r2SCAN+rVV10 run on YInTi2O7 (space group #74) (remark: doubtful) finished: directional harmonic mean hole mass ⟨1/m_h*⟩⁻¹ = 1.008 m0
PBEsol run on BaSrYFeO6 (space group #216) (remark: doubtful: the gap is so narrow that the bands may be inverted) finished: directional harmonic mean hole mass ⟨1/m_h*⟩⁻¹ = 1.305 m0
PBEsol run on HfZrC2 (space group P-6m2) finished: volume per atom = 12.5 Å^3/atom
rSCAN run on Ba2SnGeO6 (space group P4/mmm), +1.2% biaxial strain in the (001) plane finished: calculated energy gap = 0.52 eV
PBEsol run on WAl5 (space group #155), ε_biax = -1% in the (10-10) plane finished: density of states within about 0.2 eV of the Fermi energy = 0.256 states/eV per atom, strain energy per atom = 2.913 meV atom⁻¹, average of the two in-plane principal stresses (tension taken as positive) = -3.021 GPa
LDA run on NiCuZn2Se4 (space group #121) finished: formation energy = -0.19 eV/atom
HSE06 run on Cd4MnPd5 (space group P4/mmm), spins alternating (001) planes (remark: doubtful) finished: ΔE vs. FM start = -16.95 meV per Mn atom
evGW0@r2SCAN run on W2MoSe6 (space group P-6m2), +0.75% biaxial strain in the (0001) plane finished: calculated E_g (direct) = 1.975 eV
PET-OMat-S (machine-learned potential) run on Ga3N2Sb (space group R3) finished: volume per atom = 18.2 Å^3/atom
HISS run on Re4Fe2CoNi3 (space group P4mm) finished: calculated energy gap = 0.00 eV
r²SCAN run on Al6GaP4As3 (space group #160) finished: calculated E_g (direct) = 2.170 eV
r²SCAN run on Ta3Rh (space group #63) finished: density of states within about 0.2 eV of the Fermi energy = 0.720 states/eV per atom, G_Hill = 83.59 GPa, E_Hill = 223.3 GPa, ν (Hill average) = 0.336, v_L (polycrystal) = 4.598 km s⁻¹, polycrystalline transverse sound velocity = 2.286 km s⁻¹